DFT results

Ca-Cu-Au-Sn compound CaCuAuSn2 [P1] / r2SCAN / density of states within about 0.4 eV of the Fermi level 0.366 states/eV per atom / energy relative to the P2/c order 2.168 meV/atom
Sc6AsS4 [Cmcm] / BEEF-vdW / density of states within about 0.4 eV of the Fermi level 0.617 states/eV per atom
copper(II) sulfide (CuS) [P3m1] / r²SCAN+SOC / density of states within about 0.4 eV of the Fermi level 0.782 states/eV per atom
BaSrGa6AlIn [Imm2], +2% biaxial strain in the (010) plane, other dimensions held / PBEsol (remark: doubtful) / density of states within about 0.4 eV of the Fermi level 0.310 states/eV per atom / energy relative to the unstrained cell 6.193 meV/atom
Hf4Fe4Cu2Rh2AlIn3 [Fmm2], +1% biaxial strain in the (001) plane, other dimensions held / HSE12s / density of states within about 0.4 eV of the Fermi level 0.258 states/eV per atom / spin polarisation near the Fermi level 10.82 %
InBi4Se7 (indium bismuth selenide) [P-3m1], +1% biaxial strain in the (0001) plane / HSE06+D3(BJ) (remark: doubtful: the average over energy may be far from the value at the Fermi level itself, and can even change the other way) / density of states within about 0.4 eV of the Fermi level 0.234 states/eV per atom
La2Zn17 [R-3m] / PBEsol+SOC / density of states within about 0.4 eV of the Fermi level 0.269 states/eV per atom
VHfS4 [I-4], spins ferromagnetic / PBEsol (remark: doubtful: the average over energy may be far from the value at the Fermi level itself, and can even change the other way) / density of states within about 0.4 eV of the Fermi level 0.498 states/eV per atom
InB5P3As3 [Cm], +4.5% shear strain between [100] and [010] / PBEsol / density of states within about 0.4 eV of the Fermi level 0.122 states/eV per atom / energy relative to the unstrained cell 7.399 meV/atom / shear stress 3.627 GPa
Fe-Co-Pt compound Fe2CoPt3 [Cmmm], at 20 GPa / vdW-DF2 / density of states within about 0.4 eV of the Fermi level 1.010 states/eV per atom / spin polarisation near the Fermi level -26.95 % / largest spin moment on one atom 2.762 μB
Ti3C2Si [P63/mmc], +3% biaxial strain in the (10-10) plane / HSEsol / density of states within about 0.4 eV of the Fermi level 0.257 states/eV per atom / energy relative to the unstrained cell 29.20 meV/atom / mean in-plane stress, positive in tension 12.82 GPa
Ge3Bi2Se6 [R3m], at 0.5 GPa / v2-sregTM / density of states within about 0.4 eV of the Fermi level 0.191 states/eV per atom
Ca2Ag8BiSb (calcium silver bismuth antimonide) [P-4m2] / SG4 / density of states within about 0.4 eV of the Fermi level 0.341 states/eV per atom
Co-Ni-Ru-Al compound CoNi4Ru2Al4 [P3m1], +0.75% shear strain between [11-20] and [1-100] / PBEsol / density of states within about 0.4 eV of the Fermi level 0.947 states/eV per atom / spin polarisation near the Fermi level -8.87 % / largest spin moment on one atom 0.298 μB / energy relative to the unstrained cell 0.146 meV/atom / shear stress 0.494 GPa
Cr3PtN [P-4m2] / optB88-vdW / density of states within about 0.4 eV of the Fermi level 0.987 states/eV per atom / largest spin moment on one atom 1.460 μB
La-Ag-Al compound La2Ag3Al [Fmmm], +6.75% shear strain between [001] and [010] / r²SCAN+rVV10 / density of states within about 0.4 eV of the Fermi level 0.710 states/eV per atom / energy relative to the unstrained cell 10.09 meV/atom / shear stress 1.996 GPa
MgY5Mn3Ni3 [Imm2] / r2SCAN / density of states within about 0.4 eV of the Fermi level 0.783 states/eV per atom / spin polarisation near the Fermi level -24.24 % / largest spin moment on one atom 3.917 μB
sigma-Ta2Al [P42/mnm], +3.6% biaxial strain in the (110) plane, other dimensions held / PBEsol / density of states within about 0.4 eV of the Fermi level 0.673 states/eV per atom / energy relative to the unstrained cell 53.91 meV/atom / mean in-plane stress, positive in tension 13.24 GPa
Zr3TaC2 (zirconium tantalum carbide) [C2/m] / r²SCAN+rVV10 / density of states within about 0.4 eV of the Fermi level 0.556 states/eV per atom
Ruddlesden–Popper Sr3V2O7 / r2SCAN / density of states within about 0.4 eV of the Fermi level 0.329 states/eV per atom / spin polarisation near the Fermi level 92.69 % / largest spin moment on one atom 1.009 μB
Pb3Au2Hg2Sb4 (lead gold mercury antimonide) [P-3m1], on the lattice of Ca3Au2Hg2Sb4 / r2SCAN (remark: doubtful: the average over energy may be far from the value at the Fermi level itself, and can even change the other way) / density of states within about 0.4 eV of the Fermi level 0.298 states/eV per atom
Co10NiPtAl4 [Imm2], -4.5% uniaxial strain along [100], other dimensions held / PBEsol / density of states within about 0.4 eV of the Fermi level 1.188 states/eV per atom / spin polarisation near the Fermi level -55.81 % / largest spin moment on one atom 1.323 μB / uniaxial stress, positive in tension -17.90 GPa
MgCu5S5Se [P3m1] / MS-PBEl / density of states within about 0.4 eV of the Fermi level 0.687 states/eV per atom
LaCu2AsP [Cmmm] / r2SCAN / density of states within about 0.4 eV of the Fermi level 0.352 states/eV per atom / energy relative to the Cmcm order 0.974 meV/atom